Formula, Symmetry, System, Functional, Computed bandgap [eV]
ordered Ga0.5Al0.5P0.5As0.5, R3m, lattice parameters set to InAlPAs values, mBJ+SOC, 1.5
Ga5InAs3Sb3, P3m1, "(0001) biaxial strain, ε = +1.6%", hybrid DFT (HSE06), 0.2